DFT results

YMoO<sub>3</sub> (100) (Pnma, No. 62), film thickness 11.8 Å
functional: r²SCAN
remark: not the ground state
mean distance to the nearest neighbour: 2.091 Å
distance between the film's outermost nuclei: 10.38 Å
shortest distance between two atoms: 1.978 Å

4H-Ag (11-20), film thickness 4.3 Å
functional: DFT-LDA
remark: doubtful
density of states within about 0.2 eV of the Fermi level: 0.474 states/eV per atom

LaZnPS (11-20) (R-3m, No. 166), film thickness 4.3 Å
functional: HISS
electron affinity: 2.5 eV

MgZn2S2Se (P3m1), Cl substituting for S (site 4 of 4), 1 in 16
functional: HSE
calculated widest gap near the Fermi level: 2.633 eV
calculated gap between filled and empty levels: 0.000 eV